DFT results

Crystal  Space group  Theory  Result
LiN<sub>3</sub> (lithium azide)  No. 166  GW (G₀W₀@HSE06)  computed E<sub>g</sub>^dir 7.957 eV
MnAu6Zn  C2/m  PBEsol  a-axis length 9.074 Å; length of lattice vector b 4.018 Å; c 7.880 Å; density ρ 16.65 g/cm3; mean nearest-neighbour distance 2.794 Å; β angle of the conventional unit cell 115.3 deg